Formula  Space group  System  Functional  Remark  Result
Sc2GeSiO7  Cm, monoclinic  -0.8% biaxial strain in the (001) plane  PBEsol  -  theoretical band gap 4.55 eV
HfGeO4  Cmmm, orthorhombic  +3.6% shear strain between [001] and [100]  BLYP  without LO-TO splitting  top optical phonon 758 cm⁻¹
CaFe2HfO6  R32  -  PBE  -  density 6.640 g/cm³; mean distance to the nearest neighbour 1.990 Å; lattice constant a 5.390 Å; lattice constant c 12.71 Å; mean distance from the Ca site to its 3 nearest neighbours 2.275 Å
InGa3Al2P6  P-4m2, tetragonal  -  PBEsol  -  static permittivity 12.3